Computed values

Ge(111), with one H on each top Ge atom, etch step (*Ge)3GeBr + HF(g) → (*Ge)2GeBrF + *GeH (HF breaking the Ge-Ge back bond), 1.25 nm² cell by transition-state theory on ωB97M-V//r2SCAN+rVV10 (remark: r2SCAN+rVV10 missed its lab check on barriers) -> base-10 logarithm of the forward rate per unoccupied site in s⁻¹, from the gas at 1 Torr, 25 °C -33.1, base-10 logarithm of the forward rate per unoccupied site in s⁻¹, from the gas at 1 Torr, 250 °C -17.6, base-10 logarithm of the forward rate per unoccupied site in s⁻¹, from the gas at 1 Torr, 600 °C -9.2, log10 k (k in s⁻¹) at 25 °C, starting from the adsorbed state -27.6, log10 k (k in s⁻¹) at 250 °C, starting from the adsorbed state -10.6
amorphous InGaZnO4 (cooled at 3 K/ps), In atom (neighbours O at 2.04, 2.14, 2.28, 2.41 and 2.58 Å; H at 1.78 Å; nearest metal In at 3.14 Å; 1.78 Å from the defect) at an O vacancy with one H 3.6 Å away (charge -1; as H on metal; the missing O was bonded to 2 In and 1 Zn; the metals nearest to the vacant site are Zn at 1.4 Å, Ga at 1.5 Å, In at 2.4 Å, Zn at 2.9 Å and Zn at 3.5 Å) by HSE06 ΔSCF on r2SCAN geometries (remark: not checked against measurements; a learned potential made the glass; metals trap two of the electrons, and in HSE06 such forms are almost never as stable as charge +1; without the cell's charged background, about 0.2 eV higher per unit of positive charge) -> In 3d XPS binding energy shift vs. the mean over In atoms in the defect-free film 0.22 eV